NbCr₈ (I4/mmm)
functional: DFT (LDA)
density of states within about 0.2 eV of the Fermi level: 0.678 states/eV per atom

La₂Pt₂CuAuZn₄ (P4̄m2), uniaxially strained by +2.25% along [110], zero transverse strain
functional: DFT-PBEsol
density of states within about 0.2 eV of the Fermi level: 0.548 states/eV per atom
energy relative to the unstrained cell: 3.064 meV/atom
uniaxial stress, positive in tension: 2.302 GPa

MgPd5Al4 (P4/mmm), -1% biaxial strain in the (100) plane
functional: DFT (r2SCAN)
volume: 14.5 Å³/atom

W₂Mo₂SeTe₇ (P3m1), uniaxial strain ε = -1% along [11̄00]
functional: evGW0@PBEsol
theoretical band gap: 0.98 eV